θ-Al$_2$O$_3$, aluminum-site vacancy (V$_\text{Al}$), charge -2, spin 1/2, on the Al site with 4 O at a mean 1.77 Å, about Cs symmetry, nucleus: Al with 6 O at 1.85 to 2.02 Å, 1.9 Å from the atom with the most spin, mean of 2 alike | DD-PBE0 on HSE06 geometries | e²qQ/h of ²⁷Al 3.61 MHz | spin-up minus spin-down electron count in the atom's Voronoi cell -0.005 electrons